Q: What does GGA-PBEsol give for Li6PO5I (F-43m)?
A: The reciprocal of the direction-averaged inverse hole effective mass is 3.052 m_0.

Q: What does r²SCAN give for Mn5FePt2Ni8 (P-1) (-3% biaxial strain parallel to (001)) (remark: doubtful: this method may have relaxed the cell to another structure than the given one)?
A: The cell volume per atom is 11.9 Å³/atom.

Q: What does GGA-PBEsol give for FePd5 (Cmmm)?
A: The density of states within about 0.2 eV of the Fermi energy is 0.949 states/eV per atom, the spin polarisation near the Fermi level is -35.59 %, the largest single-site spin moment (m_max) is 3.272 μB, the magnetocrystalline anisotropy energy (MAE, easy axis positive) is -0.079 meV per atom, the K_MCA (> 0 for an easy axis) is -0.893 MJ/m³ and the orbital contribution to the magnetic moment of the most magnetic element is 0.063 μB.

Q: What does EAM (force field) give for WMo6 (I4/mmm)?
A: The second-order elastic constant C44 is 118.2 GPa, the νH is 0.300, the polycrystalline P-wave velocity is 6.235 km s⁻¹, the transverse wave speed cT in a polycrystalline solid is 3.333 km s⁻¹ and the Debye characteristic temperature from elastic data is 442.6 K.

Task: estimate the MS-B86bl result for AgCu2AsSe4 (P-42m) (remark: doubtful: it relaxed to a cell whose proportions differ from the given one's by over 8%).
Answer: E_form 0.07 eV atom⁻¹

Task: estimate the PBEsol+DMFT result for trititanium aluminide (Ti3Al) (Pm-3n) (constrained to the V3Al lattice).
Answer: largest persistent d-electron local moment in the paramagnet 0.222 μB, max. instantaneous d moment 1.673 μB and ratio of the quasiparticle effective mass to the band mass 1.243

Task: estimate the SevenNet-l3i5 (machine-learned potential) result for Ir7Al (I4/mmm) (remark: without LO-TO splitting).
Answer: top zone-centre optical mode 255 1/cm

Q: What does GGA-PBEsol give for Mn4CoAl5 (P4/mmm) (+1% biaxial strain parallel to (001))?
A: The magnetic moment per atom is 0.88 μB/atom.